Calculated properties

Task: estimate the r²SCAN result for In₃Pt₁₂Nb (P4/mmm).
Answer: real part of the dielectric constant at a wavelength of 633 nm 2.2 and imaginary part of the relative permittivity at 633 nm 43

Task: estimate the r²SCAN result for NiNdSb₂ (P4/nmm).
Answer: real part of the dielectric constant at a wavelength of 633 nm -0.58 and imaginary part of the relative permittivity at 633 nm 10

Q: What does r²SCAN give for ZnCuPd₃ (Cmcm)?
A: The real part of the dielectric constant at a wavelength of 633 nm is -7.7 and the imaginary part of the relative permittivity at 633 nm is 17.

Q: What does r²SCAN give for Cu₂NiCo (R3m)?
A: The real part of the dielectric constant at a wavelength of 633 nm is -14 and the imaginary part of the relative permittivity at 633 nm is 18.

Q: What does r²SCAN give for Ga₃Pt₄Y₂Si (P4̄m2)?
A: The real part of the dielectric constant at a wavelength of 633 nm is -7.0 and the imaginary part of the relative permittivity at 633 nm is 15.

Q: What does r²SCAN give for Co₃UB₂ (P6/mmm)?
A: The real part of the dielectric constant at a wavelength of 633 nm is 2.0 and the imaginary part of the relative permittivity at 633 nm is 27.

Q: What does r²SCAN give for Zn₅Pt₄Sr₂ (Fmmm)?
A: The real part of the dielectric constant at a wavelength of 633 nm is -6.9 and the imaginary part of the relative permittivity at 633 nm is 15.

Q: What does r²SCAN give for ThZn4 (I4/mmm)?
A: The real part of the dielectric constant at a wavelength of 633 nm is -2.6 and the imaginary part of the relative permittivity at 633 nm is 21.